Simulation summary

| formula | case | functional | r(In–As_leaving) [Å] | magnitude of the unstable-mode frequency [cm⁻¹] |
|---|---|---|---|---|
| first transition state for hydrolysis of the In-As bond of the InAs cluster model In(OH)2(H2O)-AsH2 in aqueous solution | 2 further explicit waters, in pure water, hydrolysis; at this point: 3 H transfers | B3LYP-D4/C-PCM | 2.600 | 1074 |